compound & theory & remark & result \\
\hline
amorphous Ge26Te74 & HSE06 & a learned potential made the glass & calculated E$_g$ excluding tail states 1.29 eV \\
amorphous 57.1ZrO$_2$–14.3Bi$_2$O$_3$–28.6TiO$_2$ (mol%) & r2SCAN+rVV10 & a learned potential made the glass & mass per unit volume 6.158 g/cm³; modulus of elasticity 109 GPa; average cation coordination number 6.08; mean nearest-neighbour bond distance 2.133 angstrom; formation energy E$_f$ -3.07 eV per atom \\
amorphous C$_{94}$H$_6$ (ρ = 2.391 g/cm³) & r2SCAN+rVV10 & a learned potential made the glass & modulus of elasticity 323 GPa; average coordination number 3.22; mean nearest-neighbour bond distance 1.457 angstrom; formation energy E$_f$ 0.555 eV per atom; calculated pressure 1.3 GPa \\
amorphous Ge$_{37}$As$_6$Te$_{57}$ & r2SCAN with HSE06's shift & a learned potential made the glass; this method failed a lab check: Tauc gap, between like materials & calculated Tauc gap energy E$_T$ 0.334 eV \\
amorphous Si$_3$N$_4$ & r2SCAN & a learned potential made the glass & ε$_s$ 9.34 \\
amorphous As$_{20}$Sb$_6$Se$_{74}$ & r2SCAN & a learned potential made the glass & ε$_s$ 10.6 \\
amorphous Sb$_{11}$Se$_{58}$Te$_{24}$S$_7$ & r2SCAN+rVV10 & a learned potential made the glass & mass per unit volume 4.840 g/cm³; modulus of elasticity 15.3 GPa; mean nearest-neighbour bond distance 2.551 angstrom; formation energy E$_f$ 0.0357 eV per atom \\
amorphous Si64Ge27B9 oxide & r2SCAN & a learned potential made the glass & ε$_s$ 4.16 \\
amorphous Zr$_{0.37}$La$_{0.36}$Hf$_{0.27}$O$_{1.108}$N$_{0.475}$ & r2SCAN & a learned potential made the glass & ε$_s$ 24.5 \\
amorphous 90.7SiO$_2$–9.3B$_2$O$_3$ (mol%) & r2SCAN with HSE06's shift & a learned potential made the glass & calculated Tauc gap energy E$_T$ 8.33 eV; index of refraction (n) for 633 nm light 1.472 \\
amorphous Ge$_{24}$Sb$_8$Te$_{68}$ & r2SCAN+rVV10 & a learned potential made the glass & mass per unit volume 5.485 g/cm³; modulus of elasticity 20.4 GPa; average coordination number 2.62; mean nearest-neighbour bond distance 2.717 angstrom; formation energy E$_f$ 0.0462 eV per atom \\
amorphous 75SiO$_2$–15.6K$_2$O–9.4Na$_2$O (mol%) & r2SCAN & a learned potential made the glass & ε$_s$ 5.60 \\
amorphous Ge$_{11}$As$_6$Se$_{74}$S$_9$ & r2SCAN with HSE06's shift & a learned potential made the glass; this method failed a lab check: Tauc gap, between like materials & calculated Tauc gap energy E$_T$ 1.69 eV \\
amorphous Ge$_{16}$S$_{50}$Te$_{34}$ & r2SCAN & a learned potential made the glass & ε$_s$ 13.3 \\
amorphous Si$_{13}$Ge$_7$S$_{80}$ & r2SCAN+D3 & a learned potential made the glass & energy of formation -0.275 eV per atom \\
amorphous Si67H20N7C6 at 2.205 g/cm³ & r2SCAN with HSE06's shift & a learned potential made the glass; this method failed a lab check: refractive index & index of refraction (n) for 633 nm light 3.595 \\
amorphous Ge$_{28}$Sb$_8$Te$_{64}$ & r2SCAN with HSE06's shift & a learned potential made the glass; this method failed a lab check: Tauc gap, between like materials & calculated Tauc gap energy E$_T$ 0.462 eV \\
amorphous 43.3Ta$_2$O$_5$–37.3GeO$_2$–13.4ZnO–6Al$_2$O$_3$ (mol%) & r2SCAN & a learned potential made the glass & ε$_s$ 13.6 \\
amorphous Ge37Sb33Se30 & r2SCAN+rVV10 & a learned potential made the glass & mass per unit volume 5.308 g/cm³; modulus of elasticity 33.2 GPa; average coordination number 3.18; mean nearest-neighbour bond distance 2.612 angstrom; formation energy E$_f$ 0.000335 eV per atom \\
amorphous Zr$_{51}$Ca$_{28}$Ti$_{16}$P$_5$ & r2SCAN & a learned potential made the glass & mass per unit volume 4.199 g/cm³; average coordination number 11.9; mean nearest-neighbour bond distance 3.310 angstrom; formation energy E$_f$ 0.0649 eV per atom \\
amorphous 57.1TiO$_2$–14.3Bi$_2$O$_3$–28.6PbO (mol%) & r2SCAN with HSE06's shift & a learned potential made the glass & calculated Tauc gap energy E$_T$ 3.50 eV; index of refraction (n) for 633 nm light 2.405 \\
amorphous Ge$_{30}$Te$_{45}$Se$_{25}$ & r2SCAN+rVV10 & a learned potential made the glass & mass per unit volume 4.965 g/cm³; modulus of elasticity 18.5 GPa; average coordination number 2.66; mean nearest-neighbour bond distance 2.563 angstrom; formation energy E$_f$ -0.0367 eV per atom \\
amorphous Ge$_{22}$Ag$_{15}$S$_{63}$ & r2SCAN & a learned potential made the glass & ε$_s$ 9.70 \\
amorphous La59Ta31Zr5Te5 oxide & r2SCAN & a learned potential made the glass & ε$_s$ 22.9 \\